Simulation summary

Task: estimate the r2SCAN meta-GGA result for CLYC (CLYC).
Answer: modulus of rigidity 12 GPa and Young's modulus 31 GPa

Task: estimate the r2SCAN meta-GGA result for triclinic strontium plumbate (SrPbO3) in P-1.
Answer: modulus of rigidity 30 GPa and Young's modulus 79 GPa

Task: estimate the r2SCAN meta-GGA result for Ba2CdO3 in Immm.
Answer: modulus of rigidity 34 GPa and Young's modulus 89 GPa

Q: What does r2SCAN+rVV10 give for rhombohedral CaY2Pd2 in R-3 (spin polarization neglected)?
A: The modulus of rigidity is 16.6 GPa and the Young's modulus is 45.8 GPa.